## B3 C1 Hf2 [Imm2, #44], -3% uniaxial strain along [010]
DFT-r2SCAN results
density of states within about 0.2 eV of the Fermi energy: 0.274 states/eV per atom
ΔE vs. the undeformed cell: 8.105 meV per atom
σ_uniaxial (tensile > 0): -8.914 GPa

## Au1 Cu1 O1 [P2_1/m, #11]
DFT-HSE06 results
shortest bond length from O to its first coordination sphere: 1.861 Å
maximum distance from O to its first-shell neighbors: 2.060 Å

## Al1 La8 Tl1 Zn6 [Fmm2, #42]
DFT-r2SCAN results
remark: doubtful: it includes the strain energy of another functional's geometry
enthalpy of formation: -0.31 eV atom⁻¹

## tetragonal PtS, -1.5% biaxial strain in the (001) plane
DFT (LDA) results
remark: without LO-TO splitting
top zone-centre optical mode: 496 1/cm

## CaCu4In [F-43m], at 4 GPa
DFT-HSE06 results
calculated energy band gap: 0.00 eV

## MgTiFe4 [F-43m], +1% uniaxial strain along [111]
r2SCAN+rVV10 results
remark: doubtful
V/N: 13.5 A^3/atom

## Fe1 Ni2 Pt1 [P4/mmm, #123]
DFT-PBEsol results
density of states within about 0.2 eV of the Fermi energy: 0.883 states/eV per atom
spin polarisation of the electronic states near the Fermi level: -56.78 %
Hill shear modulus: 107.1 GPa
aggregate Young's modulus Y (VRH): 278.7 GPa
elastic stiffness coefficient c11: 332.6 GPa
elastic stiffness coefficient c12: 184.2 GPa

## Ga4 H4 Na3 Rb1 [Pm, #6]
SevenNet-0 (machine-learned potential) results
Hill shear modulus: 6.22 GPa
aggregate Young's modulus Y (VRH): 16.22 GPa
Poisson's ratio (Voigt–Reuss–Hill average): 0.304
longitudinal wave speed c_L in a polycrystal: 2.755 km s⁻¹
transverse sound velocity v_t of the polycrystalline aggregate: 1.463 km s⁻¹
Debye temperature derived from elastic moduli: 176.9 K

## Ba1 Pb6 [Cmcm, #63]
r2SCAN+rVV10 results
calculated energy band gap: 0.00 eV

## F6 In1 Sb1 [C2/m, #12], +3% uniaxial strain along [100]
DFT-HSE06 results
calculated energy band gap: 4.06 eV

## Fe2 Ni1 Pd1 [P4/nmm, #129]
PET-OMat-S (machine-learned potential) results
remark: without LO-TO splitting
top zone-centre optical mode: 277 1/cm

## Cs2 Hf1 K2 Se4 [C222, #21]
DD-RSH-CAM results
calculated energy band gap: 4.57 eV

## As1 C1 Mo3 [Cmcm, #63]
DFT-r2SCAN results
density of states within about 0.2 eV of the Fermi energy: 0.708 states/eV per atom

## Pd2Ge [P63/mmc], on the lattice of Pd2Sn
DFT-HSE06 results
density of states within about 0.2 eV of the Fermi energy: 0.416 states/eV per atom

## Ag4 F2 Te1 [I4/mmm, #139]
rev-vdW-DF2 results
V/N: 23.6 A^3/atom

## C5 Fe1 O5 [C2/c, #15], at 4 GPa
r2SCAN+D3(BJ) results
calculated min. direct gap: 3.743 eV